Calculated properties

We ran detailed balance with unit sticking on r²SCAN+rVV10//rev-vdW-DF2 on Ni(iPr-amd)2 adsorbed on Al-terminated Ni2Al3(10-11) (iPr-amd: N,N'-diisopropylacetamidinate) (remark: the same calculation in rev-vdW-DF2 missed its lab check on binding energies; some starts fell apart, so it may be short-lived) and found that its log10 k<sub>des</sub> (s⁻¹) at 200 °C is -32.9, its log10 k<sub>des</sub> (s⁻¹) at 300 °C is -23.2 and its log10 k<sub>des</sub> (s⁻¹) at 400 °C is -16.4.
When AlH2(N(CH3)2) adsorbed on Al-terminated D023-ZrAl3(110) is calculated with detailed balance with unit sticking on optB88-vdW//rev-vdW-DF2 (remark: the same calculation in rev-vdW-DF2 missed its lab check on binding energies), the log10 k<sub>des</sub> (s⁻¹) at 200 °C is -7.7, the log10 k<sub>des</sub> (s⁻¹) at 300 °C is -3.2 and the log10 k<sub>des</sub> (s⁻¹) at 400 °C is -0.1.
When PtF<sub>2</sub>/Pt(111) is calculated with detailed balance with unit sticking on RPBE//rev-vdW-DF2 (remark: the same calculation in rev-vdW-DF2 missed its lab check on binding energies), the log10 k<sub>des</sub> (s⁻¹) at 200 °C is -0.2, the log10 k<sub>des</sub> (s⁻¹) at 300 °C is 2.7 and the log10 k<sub>des</sub> (s⁻¹) at 400 °C is 4.7.